Calculated properties

Crystal, Space group, Theory, Absorption of a small sphere in water (400 to 700 nm) [μm²/μm³], Absorption of a small sphere in water (700 to 1350 nm) [μm²/μm³]
hexagonal V3C2P, No. 194, r2SCAN, 14, 5.1
tetragonal Mg2Au2Bi, No. 127, r2SCAN, 11, 3.5
antiperovskite Fe3AgN, -, r2SCAN, 15, 6.1
monoclinic Ni3SiB, No. 12, r2SCAN, 16, 4.3
hexagonal Sc2MnFe3, No. 194, r2SCAN, 14, 4.9
WCuAl2, Cmmm, r2SCAN, 14, 6.9
Ca4TlPbN2, Amm2, r2SCAN, 24, 3.6
pyrite-type osmium(IV) oxide, -, r2SCAN, 44, 3.7
monoclinic BaPd2BiSb, No. 11, r2SCAN+rVV10, 27, 7.0
triclinic Mn4Al11, No. 2, r2SCAN, 9.1, 3.6
tetragonal La2ZnGa3Al4, No. 115, r2SCAN, 11, 4.0
monoclinic La4B3C4, No. 10, r2SCAN, 14, 12
orthorhombic Ba2PdZn3, No. 69, r2SCAN, 34, 6.2
monoclinic Sr2AuSn, No. 11, r2SCAN, 27, 5.2
hexagonal SrCaAs2, No. 189, r2SCAN+rVV10, 5.6, 0.22
GaSb2O6, P42/mnm, r2SCAN, 3.3, 27
tetragonal Sc2ZrP2, No. 127, r2SCAN, 14, 7.2
cubic AgTe2, No. 205, r2SCAN+rVV10, 19, 12
tetragonal LaYSi, No. 129, r2SCAN, 14, 5.5
Sr2MgZn2, P4/mbm, r2SCAN, 34, 5.3
ScPd6Al, P4/mmm, r2SCAN, 11, 5.0
monoclinic La2IrZn2, No. 12, r2SCAN, 19, 5.3
hexagonal Cu10Si3, No. 176, r2SCAN, 16, 5.9
cubic Ni5Se8, No. 216, r2SCAN, 22, 5.8
orthorhombic RhPdPtSn, No. 47, r2SCAN, 12, 3.0
tetragonal NiCu5Al2, No. 123, r2SCAN, 23, 3.5
cubic Lu2Fe2O7, No. 227, r2SCAN+U, 12, 14
monoclinic Ti6NSe2, No. 12, r2SCAN, 15, 4.5
trigonal CuNb2Se4, No. 156, r2SCAN+rVV10, 8.0, 1.8
rhombohedral Ca3Y3MgSe8, No. 166, r2SCAN+rVV10, 0.97, 3.4
monoclinic Fe4Rh, No. 12, r2SCAN, 14, 4.7
tetragonal MnNiCu2, No. 119, r2SCAN, 16, 5.8